Calculated properties

aqueous cleavage of the Si-N bond of Si(OH)3-NH2 (a cluster model of silicon nitride) by water (helped by NH4⁺), 3 additional explicit H₂O, etchant at 1 mol L⁻¹, associative reaction path | PBE0-D3(BJ)/SMD//B3LYP-D4 (remark: this method missed its lab check; ωB97M-V's Si-N barriers are far below those from measured etch rates) | overall free-energy barrier ΔG‡ (25 °C, largest climb from the reactants or any earlier minimum): 32.0 kJ/mol | log10 of the Eyring rate constant per bond (s⁻¹) at 25 °C and 1 M etchant: 7.2
aqueous cleavage of the Si-Si bond of SiH2(OH)-SiH2BH3⁻ (a cluster model of boron-doped silicon) by F⁻, 3 extra explicit H2O, [etchant] = 1 M, associative alternative to the lowest pathway found | PBE0-D3(BJ)/SMD//B3LYP-D4 (remark: this method missed its lab check; rough, as a constrained structure stands in for a saddle; continuum solvation is poor at so high a charge) | overall free-energy barrier ΔG‡ (25 °C, largest climb from the reactants or any earlier minimum): 127.2 kJ/mol
H2O2 oxidation of the Ge–Ge linkage of Ge(GeH3)F2-GeH3 (a molecular model of germanium) in water, 3 additional explicit water molecules, 1 M etchant, stepwise oxidation | ωB97M-V/C-PCM//B3LYP-D4 (remark: this method missed its lab check; ωB97M-V's barriers for Ge and SiGe are far above those from measured etch rates) | overall free-energy barrier ΔG‡ (25 °C, largest climb from the reactants or any earlier minimum): 121.9 kJ/mol | log10 of the Eyring rate constant per bond (s⁻¹) at 25 °C and 1 M etchant: -8.6
cleavage of the Ge–Si bond by HF in water for the Ge(SiH3)3-SiH3 cluster model of SiGe, 1 M etchant, +3 explicit H2O, direct reaction, no adduct formed | LC-ωPBE-D3(BJ)/SMD//B3LYP-D4 (remark: this method missed its lab check; ωB97M-V's barriers for Ge and SiGe are far above those from measured etch rates) | overall free-energy barrier ΔG‡ (25 °C, largest climb from the reactants or any earlier minimum): 213.2 kJ/mol | log10 of the Eyring rate constant per bond (s⁻¹) at 25 °C and 1 M etchant: -24.6
reaction of the F⁻ anion with Sc(OH)F(H2O)–OSc(OH)2(H2O) (model compound for Sc2O3) that cleaves the Sc–O linkage in water, 3 extra explicit H2O, [etchant] = 1 M, incoming ligand coordinates to the metal first | r2SCAN-D4/SMD//B3LYP-D4 (remark: this method missed its lab check; the metal has fewer neighbors than in many solids, so may react far more easily than its film; the metal may hold too few waters; ωB97M-V's barriers on metals are below measured ones; forms with a further bridge, which can be much lower, were left out) | overall free-energy barrier ΔG‡ (25 °C, largest climb from the reactants or any earlier minimum): 44.1 kJ/mol | log10 of the Eyring rate constant per bond (s⁻¹) at 25 °C and 1 M etchant: 5.1
oxidation of the Si-Si linkage in SiH(SiH3)2-SiH3 (a molecular model of silicon) in aqueous media with Cl2 as the oxidant, oxidation in a single elementary step, 1 molar etchant, 3 more waters included explicitly | r2SCAN-D4/SMD//B3LYP-D4 (remark: this method missed its lab check) | overall free-energy barrier ΔG‡ (25 °C, largest climb from the reactants or any earlier minimum): 66.3 kJ/mol | log10 of the Eyring rate constant per bond (s⁻¹) at 25 °C and 1 M etchant: 1.2
cleavage of the Al–N bond by H3PO4 in water for the Al(OH)2(H2O)-NHAl(OH)2(H2O) cluster model of AlN, 3 extra explicit H2O, [etchant] = 1 M, incoming ligand coordinates to the metal first | LC-ωPBE-D3(BJ)/SMD//B3LYP-D4 (remark: this method missed its lab check; the metal has fewer neighbors than in many solids, so may react far more easily than its film; the metal may hold too few waters; ωB97M-V's barriers on metals are below measured ones; forms with a further bridge, which can be much lower, were left out) | overall free-energy barrier ΔG‡ (25 °C, largest climb from the reactants or any earlier minimum): 57.2 kJ/mol | log10 of the Eyring rate constant per bond (s⁻¹) at 25 °C and 1 M etchant: 2.8
the aqueous cleavage of the Si-N bond of SiH-NH at a corner of the cage Si4(NH)6, whose other corners bear H (a cluster model of silicon nitride) by acid hydrolysis with H3O⁺, 3 further explicit waters, etchant at 1 mol/L, associative path | ωB97M-V/C-PCM//B3LYP-D4 (remark: this method missed its lab check; rough, as its top isn't a saddle; ωB97M-V's Si-N barriers are far below those from measured etch rates) | overall free-energy barrier ΔG‡ (25 °C, largest climb from the reactants or any earlier minimum): 12.9 kJ/mol | log10 of the Eyring rate constant per bond (s⁻¹) at 25 °C and 1 M etchant: 10.5
the aqueous cleavage of the Si-O bond of Si(OH)2F-OSiH3 (a cluster model of SiO2) by OH⁻ with N(CH3)4⁺, 3 further explicit waters, etchant at 1 mol/L, its parts already together, associative path | ωB97M-V/SMD//B3LYP-D4 (remark: this method missed its lab check) | overall free-energy barrier ΔG‡ (25 °C, largest climb from the reactants or any earlier minimum): 53.5 kJ/mol | log10(k_Eyring/s⁻¹) per bond at 25 °C with 1 mol/L pre-associated etchant: 3.4
HF-mediated Si–N bond breaking with H3O⁺ participation in the Si(NH2)3-NHSiF3 cluster model of SiN_x in aqueous media, with 3 extra water molecules treated explicitly, 1 mol L⁻¹ preassembled etchant, via an associative pathway | ωB97M-V/SMD//B3LYP-D4 (remark: this method missed its lab check; probably overstates the barrier, as another protonated group would leave first; ωB97M-V's Si-N barriers are far below those from measured etch rates) | overall free-energy barrier ΔG‡ (25 °C, largest climb from the reactants or any earlier minimum): 92.5 kJ/mol | log10(k_Eyring/s⁻¹) per bond at 25 °C with 1 mol/L pre-associated etchant: -3.4
Si–O bond cleavage in SiF3-OSi(OSiH3)3 (a cluster model of SiO2) by HF together with H3O⁺ in aqueous solution, with 3 extra water molecules treated explicitly, 1 mol L⁻¹ preassembled etchant, via an associative pathway | r2SCAN-D4/SMD//B3LYP-D4 (remark: this method missed its lab check) | overall free-energy barrier ΔG‡ (25 °C, largest climb from the reactants or any earlier minimum): 49.9 kJ/mol | log10(k_Eyring/s⁻¹) per bond at 25 °C with 1 mol/L pre-associated etchant: 4.1
hydrolysis in liquid water of the Si–O linkage of a Si(CH3)(OH)2-OSiH3 cluster representing a low-dielectric-constant organosilicate, associative pathway in pure water, 3 extra explicit H2O | ωB97M-V/C-PCM//B3LYP-D4 (remark: this method missed its lab check) | overall free-energy barrier ΔG‡ (25 °C, largest climb from the reactants or any earlier minimum): 113.4 kJ/mol | log10(k_Eyring/s⁻¹) per bond at 25 °C in pure water: -7.1
breaking of the Si-N bond by OH⁻(aq) in SiN_x modeled as the cluster Si(NH2)3-NHSi(OH)3, 3 additional explicit H₂O, etchant at 1 mol L⁻¹, associative reaction path | PBE0-D3(BJ)/SMD//B3LYP-D4 (remark: this method missed its lab check; ωB97M-V's Si-N barriers are far below those from measured etch rates) | overall free-energy barrier ΔG‡ (25 °C, largest climb from the reactants or any earlier minimum): 50.9 kJ/mol | log10 of the Eyring rate constant per bond (s⁻¹) at 25 °C and 1 M etchant: 3.9
aqueous cleavage of the Zn-O bond of Zn(OH)(H2O)2-OIn(OH)2(H2O) (a cluster model of an oxide of In, Ga, Zn or Sn, such as IGZO or ITO) by acid hydrolysis with H3O⁺, 3 extra explicit H2O, [etchant] = 1 M, hydrolysis pathway | r2SCAN-D4/SMD//B3LYP-D4 (remark: this method missed its lab check; the metal has fewer neighbors than in many solids, so may react far more easily than its film; the metal may hold too few waters; ωB97M-V's barriers on metals are below measured ones; forms with a further bridge, which can be much lower, were left out) | overall free-energy barrier ΔG‡ (25 °C, largest climb from the reactants or any earlier minimum): 28.4 kJ/mol | log10 of the Eyring rate constant per bond (s⁻¹) at 25 °C and 1 M etchant: 7.8
Si-Si scission by HCl(aq) (Si model cluster: Si(SiH3)(OH)2-SiH3), adduct-free direct pathway, 1 M etchant as a preformed complex, 3 added explicit waters | r2SCAN-D4/SMD//B3LYP-D4 (remark: this method missed its lab check) | overall free-energy barrier ΔG‡ (25 °C, largest climb from the reactants or any earlier minimum): 110.4 kJ/mol | log10(k_Eyring/s⁻¹) per bond at 25 °C with 1 mol/L pre-associated etchant: -6.5
reaction of Si(OH)3-OH with the HF2⁻ ion in water that breaks the Si-O bond, 1 further explicit water, etchant at 1 mol/L, associative path | ωB97M-V/SMD//B3LYP-D4 (remark: this method missed its lab check; with so few waters the separated reactants lie too high, so the etchant seems too reactive) | overall free-energy barrier ΔG‡ (25 °C, largest climb from the reactants or any earlier minimum): 35.8 kJ/mol | log10 of the Eyring rate constant per bond (s⁻¹) at 25 °C and 1 M etchant: 6.5 | base-10 logarithm of the second-order rate constant per bond in L/(mol·s) from the Eyring equation at 25 °C and infinite dilution: 6.5
reaction in which aqueous H2O2 oxidizes the silicon–silicon bond of the SiH2(OH)-Si(GeH3)3 cluster model for SiGe, 3 additional explicit water molecules, 1 M etchant, stepwise oxidation, alternative to the lowest pathway found | PBE0-D3(BJ)/SMD//B3LYP-D4 (remark: this method missed its lab check) | overall free-energy barrier ΔG‡ (25 °C, largest climb from the reactants or any earlier minimum): 84.9 kJ/mol
water-induced Si–Si bond scission in the Si(SiH3)2(OH)-SiH3 cluster model of silicon in aqueous solution, neat H₂O, 4 added explicit H₂O, associative route other than the lowest-lying one located | LC-ωPBE-D3(BJ)/SMD//B3LYP-D4 (remark: this method missed its lab check) | overall free-energy barrier ΔG‡ (25 °C, largest climb from the reactants or any earlier minimum): 117.8 kJ/mol
OH⁻ attack on a SiF3-OSi(OH)2F cluster representing SiO2 with Si–O bond rupture in aqueous medium, 3 extra explicit H2O, [etchant] = 1 M, associative alternative to the lowest pathway found | LC-ωPBE-D3(BJ)/SMD//B3LYP-D4 (remark: this method missed its lab check; the vibrations don't confirm a saddle) | overall free-energy barrier ΔG‡ (25 °C, largest climb from the reactants or any earlier minimum): 66.9 kJ/mol
wet-etch step in which HF in water breaks the Si-Cl bond of SiCl(OH)2-Cl, 3 additional explicit waters, etchant concentration 1 mol/L, direct mechanism with no adduct formation, alternative to the lowest-energy path located | ωB97M-V/C-PCM//B3LYP-D4 (remark: this method missed its lab check) | overall free-energy barrier ΔG‡ (25 °C, largest climb from the reactants or any earlier minimum): 53.4 kJ/mol
aqueous oxidation of the Si-H bond of Si(SiH3)(NH2)(OH)-H (a cluster model of silicon with nitrogen) by HO2⁻, 3 additional explicit water molecules, 1 M etchant, stepwise oxidation, alternative to the lowest pathway found | ωB97M-V/C-PCM//B3LYP-D4 (remark: this method missed its lab check; rough, as a constrained structure stands in for a saddle; probably too high, as this functional overestimates saddles with a long O-O bond) | overall free-energy barrier ΔG‡ (25 °C, largest climb from the reactants or any earlier minimum): 74.4 kJ/mol
aqueous cleavage of the Sn-O bond of Sn(CH3)(OH)2-OSn(OH)2CH3 (a cluster model of a tin-oxo resist) by HF2⁻, 3 extra explicit H2O, [etchant] = 1 M, incoming ligand coordinates to the metal first | LC-ωPBE-D3(BJ)/SMD//B3LYP-D4 (remark: this method missed its lab check; the metal has fewer neighbors than in many solids, so may react far more easily than its film; the metal may hold too few waters; ωB97M-V's barriers on metals are below measured ones; forms with a further bridge, which can be much lower, were left out) | overall free-energy barrier ΔG‡ (25 °C, largest climb from the reactants or any earlier minimum): 28.4 kJ/mol | log10 of the Eyring rate constant per bond (s⁻¹) at 25 °C and 1 M etchant: 7.8
cleavage of the W–O bond by NH3 in water for the WO2(OH)-OWO2OH cluster model of WO3, 3 extra explicit H2O, [etchant] = 1 M, incoming ligand coordinates to the metal first | ωB97M-V/C-PCM//B3LYP-D4 (remark: this method missed its lab check; the metal has fewer neighbors than in many solids, so may react far more easily than its film; the metal may hold too few waters; ωB97M-V's barriers on metals are below measured ones; forms with a further bridge, which can be much lower, were left out) | overall free-energy barrier ΔG‡ (25 °C, largest climb from the reactants or any earlier minimum): 67.5 kJ/mol | log10 of the Eyring rate constant per bond (s⁻¹) at 25 °C and 1 M etchant: 1.0
aqueous reaction between HF and Si(OH)3-CH2CH2SiH3 (a cluster analogue of SiC or SiCO) that breaks the Si–C linkage, 3 further explicit waters, etchant at 1 mol/L, a second alternative to the lowest path found, dissociative path | r2SCAN-D4/SMD//B3LYP-D4 (remark: this method missed its lab check) | overall free-energy barrier ΔG‡ (25 °C, largest climb from the reactants or any earlier minimum): 160.8 kJ/mol
neutral aqueous hydrolysis of WO2(OH)–OWO2OH (a cluster mimicking WO3) at the W–O bond, +3 explicit H2O, pure H2O, hydrolysis | ωB97M-V/C-PCM//B3LYP-D4 (remark: this method missed its lab check; the metal has fewer neighbors than in many solids, so may react far more easily than its film; the metal may hold too few waters; ωB97M-V's barriers on metals are below measured ones; forms with a further bridge, which can be much lower, were left out) | overall free-energy barrier ΔG‡ (25 °C, largest climb from the reactants or any earlier minimum): 55.4 kJ/mol | log10(k_Eyring/s⁻¹) per bond at 25 °C in pure water: 3.1
the aqueous cleavage of the B-O bond of B(OH)2-OSi(OH)3 (a cluster model of borosilicate glass) by water (helped by H3PO4), 3 further explicit waters, etchant at 1 mol/L, an alternative to the lowest path found, associative path | LC-ωPBE-D3(BJ)/SMD//B3LYP-D4 (remark: this method missed its lab check) | overall free-energy barrier ΔG‡ (25 °C, largest climb from the reactants or any earlier minimum): 52.5 kJ/mol
cleavage of the Si–N bond by H3PO4 in water for the Si(OH)3-NHBH2 cluster model of SiBN, 3 extra explicit H2O, [etchant] = 1 M, associative alternative to the lowest pathway found | r2SCAN-D4/SMD//B3LYP-D4 (remark: this method missed its lab check; ωB97M-V's Si-N barriers are far below those from measured etch rates) | overall free-energy barrier ΔG‡ (25 °C, largest climb from the reactants or any earlier minimum): 91.2 kJ/mol
hydrolysis in liquid water of the Si–C linkage of a Si(OSiH3)(OH)2-CH3 cluster representing a low-dielectric-constant organosilicate, associative pathway in pure water, 3 extra explicit H2O | r2SCAN-D4/SMD//B3LYP-D4 (remark: this method missed its lab check; a lower path may exist) | overall free-energy barrier ΔG‡ (25 °C, largest climb from the reactants or any earlier minimum): 180.0 kJ/mol | log10(k_Eyring/s⁻¹) per bond at 25 °C in pure water: -18.7
the aqueous oxidation of the Al-Sb bond of Al(OH)2(H2O)-SbH2 (a cluster model of AlSb) by H2O2, 3 further explicit waters, etchant at 1 mol/L, multistep oxidation | r2SCAN-D4/SMD//B3LYP-D4 (remark: this method missed its lab check; the metal has fewer neighbors than in many solids, so may react far more easily than its film; the metal may hold too few waters; ωB97M-V's barriers on metals are below measured ones) | overall free-energy barrier ΔG‡ (25 °C, largest climb from the reactants or any earlier minimum): 23.0 kJ/mol | log10 of the Eyring rate constant per bond (s⁻¹) at 25 °C and 1 M etchant: 8.8
the aqueous cleavage of the Ge-Ge bond of Ge(GeH3)2(OH)-GeH3 (a cluster model of germanium) by water, 3 further explicit waters, in pure water, an alternative to the lowest path found, direct path with no adduct | ωB97M-V/C-PCM//B3LYP-D4 (remark: this method missed its lab check; the vibrations don't confirm a saddle; ωB97M-V's barriers for Ge and SiGe are far above those from measured etch rates) | overall free-energy barrier ΔG‡ (25 °C, largest climb from the reactants or any earlier minimum): 159.0 kJ/mol
neutral Si–N hydrolysis of Si(NH2)3-NH2 (Si3N4 cluster model) in water, neat H₂O, 3 added explicit H₂O, associative route other than the lowest-lying one located | LC-ωPBE-D3(BJ)/SMD//B3LYP-D4 (remark: this method missed its lab check; ωB97M-V's Si-N barriers are far below those from measured etch rates) | overall free-energy barrier ΔG‡ (25 °C, largest climb from the reactants or any earlier minimum): 74.6 kJ/mol
aqueous oxidation of the Si-Si bond of SiH2(OH)-SiH2PH2 (a cluster model of phosphorus-doped silicon) by HO2⁻, 3 additional explicit water molecules, 1 M etchant, stepwise oxidation | LC-ωPBE-D3(BJ)/SMD//B3LYP-D4 (remark: this method missed its lab check) | overall free-energy barrier ΔG‡ (25 °C, largest climb from the reactants or any earlier minimum): 48.8 kJ/mol | log10 of the Eyring rate constant per bond (s⁻¹) at 25 °C and 1 M etchant: 4.2